Simulation summary

| compound | symmetry | system | method | result | experimental value |
|---|---|---|---|---|---|
| Ni₄Cd₃Ge₃ | P2/m | at a pressure of 15 GPa | r2SCAN | density of states within about 0.2 eV of the Fermi level 0.296 states/eV per atom | - |
| CuF2 | P42/mnm | +2.4% biaxial strain in the (001) plane | PBEsol | lattice constant a 4.772 Å; lattice constant c 3.016 Å; density 4.910 g/cm³; mean distance to the nearest neighbour 1.985 Å; shortest distance from F to its first shell of neighbours 1.985 Å; longest distance from F to its first shell of neighbours 2.084 Å | unstrained CuF2 (P21/c): density 4.85 g/cm³ |
| ordered HgS₀.₈Te₀.₂ | I4̄m2 | (100) biaxial strain, ε = +1% | PBEsol | calculated band gap 0.0 eV | - |
| CaOsO₂Te | P4/mmm | - | SevenNet-0 (machine-learned potential) | volume 18 Å³ per atom | - |
| Li₃CuB₄C₄ | P2/m | +1.5% strain applied along the [001] axis | PBE | calculated smallest direct gap 0.330 eV | - |
| CaC2-type barium dioxide | - | +2% (110) biaxial strain, out-of-plane dimension fixed | MACE-MPA-0 (machine-learned potential) | energy relative to the unstrained cell 8.030 meV/atom; mean in-plane stress, positive in tension 3.461 GPa | - |
| ordered WSe₀.₇₅Te₁.₂₅ | P3m1 | (0001) biaxial strain, ε = +1.6% | HSE06@PBE | calculated band gap 1.0 eV | - |
| LuPdIn | P6̄2m | (0001) biaxial strain, ε = -1% | r²SCAN+SOC | density of states within about 0.2 eV of the Fermi level 0.579 states/eV per atom | - |